{"formula": "ZrNi4Si2", "sg": "P42/mnm", "case": "(301) surface, no spin", "xc": "DFT (r2SCAN)", "work function φ [eV]": 4.43}
{"formula": "Ni3RhTe8", "sg": "R-3", "case": "(10-14) surface", "xc": "DFT (r2SCAN)", "work function φ [eV]": 4.78}
{"formula": "RaPdSi", "sg": "P213", "case": "(210) surface", "xc": "DFT (PBEsol)", "work function φ [eV]": 3.04}
{"formula": "tetragonal V-W compound VW4(105) surface", "sg": "I4/mmm", "xc": "DFT (r2SCAN)", "work function φ [eV]": 4.82}
{"formula": "tetragonal palladium bismuth sulfide (Pd5BiS2)", "sg": "I4/mmm", "case": "(001) surface plane", "xc": "r2SCAN+rVV10", "work function φ [eV]": 5.29}
{"formula": "tetragonal molybdenum rhenium silicide (MoReSi4)", "sg": "P4/mmm", "case": "(110) surface plane", "xc": "DFT (r2SCAN)", "work function φ [eV]": 4.53}
{"formula": "SrCu2Si", "sg": "Cmcm", "case": "(131) surface", "xc": "DFT (r2SCAN)", "work function φ [eV]": 3.39}
{"formula": "triclinic Mn-Fe-Ga compound MnFe4Ga(001) surface", "sg": "P-1", "xc": "DFT (r2SCAN)", "work function φ [eV]": 3.79}
{"formula": "Mo3Ru", "sg": "Pm-3n", "case": "(211) surface", "xc": "DFT (r2SCAN)", "work function φ [eV]": 4.39}
{"formula": "Co2MoAl", "sg": "Fm-3m", "case": "(331) surface", "xc": "DFT (r2SCAN)", "work function φ [eV]": 4.55}
{"formula": "A15 Mo3Sn", "sg": "Pm-3n", "case": "(110) surface", "xc": "DFT (PBEsol)", "work function φ [eV]": 4.53}
{"formula": "orthorhombic Y-Th-Ru compound YThRu2(100) surface", "sg": "Amm2", "xc": "DFT (r2SCAN)", "work function φ [eV]": 2.97}
{"formula": "orthorhombic lanthanum osmium oxide (LaOsO3)", "sg": "Pnma", "case": "(001) surface plane", "xc": "DFT (r2SCAN)", "work function φ [eV]": 3.84}
{"formula": "Ti2Al2N", "sg": "P-3m1", "case": "(01-12) surface", "xc": "DFT (r2SCAN)", "work function φ [eV]": 3.89}
{"formula": "Sr2Th3Sn3C", "sg": "P63/mcm", "case": "(0001) surface", "xc": "DFT (r2SCAN)", "work function φ [eV]": 2.60}
{"formula": "tetragonal manganese aluminum silicide (MnAlSi)", "sg": "P4/nmm", "case": "(110) surface plane", "xc": "DFT (r2SCAN)", "work function φ [eV]": 4.14}